{"compound": "initially pristine α-Al2O3(1-102) after substitution of 2 Br for each of 1.6 O atoms per nm²", "system": "reaction O(surface) + 2 HBr(g) → 2 Br(surface) + H2O(g), in-plane supercell area: 1.22 nm2", "method": "rev-vdW-DF2//r2SCAN+rVV10", "remark": "not checked against measurements; a rebuilt layer, which a real surface needn't reach", "average reaction energy from zero to this coverage [eV]": -1.21, "avg. reaction energy, initial coverage 0.8 nm⁻², final coverage as stated [eV]": -1.43}
{"compound": "tetragonal SrTiO3(001) with a SrO top layer, originally bare, after O-to-Br substitution of 0.8 O per nm² at 2 Br per replaced O", "system": "reaction O(surface) + 2 HBr(g) → 2 Br(surface) + H2O(g), in-plane supercell area: 1.21 nm2", "method": "r2SCAN+rVV10", "remark": "not checked against measurements", "average reaction energy from zero to this coverage [eV]": -3.92}